{"formula": "Zn2MgSSe2", "sg": "I-4m2", "case": "(100) surface, film thickness 7.9 Å", "xc": "HSE06", "calculated smallest direct gap [eV]": 3.272}